Calculated properties

According to PBE+D3, a v_Cu^{0} center in AlCu (P4/mmm) (supercell of 32 atoms, under aluminum-rich conditions) (remark: doubtful: it includes the strain energy of another functional's geometry) has a formation energy of 0.05 eV.

At the RPBE level, NbReSi (10-10) (P-62m) (5.9 Å thin film) (remark: doubtful: it includes the strain energy of another functional's geometry) shows a surface energy of 2.64 J/m2.

At the DFT-LDA level, a v_N^{0} center (site 4 of 4) in α-trisilicon tetranitride (P31c) (supercell of 28 atoms, under nitrogen-rich conditions) (remark: doubtful) shows a formation energy of 6.46 eV.

According to GGA-PBE, LaYNb2O8 (C2) has a lattice constant a of 7.350 Å, a lattice constant b of 11.39 Å and a lattice constant c of 5.233 Å.

At the GGA-PBE level, the (10-10) surface of CsCdBr3 (P63/mmc) (19.8 Å film) (remark: doubtful: it includes the strain energy of another functional's geometry) shows a surface energy of 0.06 J/m2.

At the SCAN level, GeSiO4 (110) (I41md) (4.3 Å thin film) (remark: doubtful: it includes the strain energy of another functional's geometry) shows a surface energy of 1.22 J/m2.

At the PW91 level, SnGeO4 (010) (Cmmm) (13.3 Å thin film) shows an ionization energy of 7.39 eV.

According to PBEsol+U, a freestanding sheet of chromium(III) oxide chloride (CrOCl) (Pmmn) (layer number N = 1) has an electron affinity of 5.19 eV.